Simulation summary

PBE+U predicts that orthorhombic La₂FeO₄ (space group Cmce) has a largest spin moment on one atom of 3.670 μB.
MACE-MPA-0 (machine-learned potential) gives orthorhombic InSbTe₃ (space group Immm) (at 4 GPa) a volume of 29.4 Å³ per atom.
HSE06 gives a sheet of TiBr2 (on the lattice of ZrBr2) a calculated band gap of 0.77 eV.
PBE gives Mg2ZnO3 (space group P-3m1) a lowest optical phonon at the zone centre (negative if imaginary) of 130.5 cm⁻¹, a mean electronic relative permittivity of 3.741, a long-wavelength refractive index (mean over directions) of 1.934 and a birefringence (extraordinary less ordinary index) of -0.018.
HSE06@PBE predicts that BaAl2HfO6 (space group R32) (at 12 GPa) has a calculated band gap of 5.11 eV.
MACE-MPA-0 (machine-learned potential) gives orthorhombic CdSnMgO₃ (space group Pmm2) a formation energy of -1.61 eV per atom.
PBE gives cubic FeRu (space group Pm3̄m) (+2% biaxial strain in the (001) plane, other dimensions held) a density of states within about 0.4 eV of the Fermi level of 0.995 states/eV per atom and a largest spin moment on one atom of 2.606 μB.
rev-vdW-DF2 predicts that rhombohedral ordered KTa₀.₅Nb₀.₅O₃ (space group R3m) (-2.25% biaxial strain in the (0001) plane) has a mean electron effective mass of 0.43 electron masses.
HSE06+D3(BJ) gives an atomically thin sheet of ordered Ga₀.₅In₀.₅SbTe₃ (remark: doubtful: the step to a band edge, which was taken from another method's bands, may not hold here) a calculated band gap of 0.42 eV.
PBEsol predicts that LiFeS2 (space group P-3m1) has a volume of 13.9 Å³ per atom.
PBE gives rhombohedral ordered AlP₀.₅As₀.₅ (space group R3m) (+1% biaxial strain in the (0001) plane, other dimensions held) a calculated smallest direct gap of 2.120 eV.
PBE gives tetragonal GaAl₂ (space group I4/mmm) (at 2.5 GPa) a volume of 16.4 Å³ per atom.